Computed values

[r²SCAN+rVV10] MnNiP2S6 in C2 (remark: doubtful: it includes the strain energy of another functional's geometry): formation energy = -0.6 eV per atom